Computed values

DFT-r2SCAN run on Hf2Zr3CN4 [R-3m], +1% biaxial strain in the (0001) plane finished: N(E) within ~0.2 eV of E_F = 0.311 states/eV per atom, energy difference ΔE with respect to the unstrained lattice = 3.448 meV atom⁻¹, average in-plane normal stress (+ tensile, − compressive) = 4.854 GPa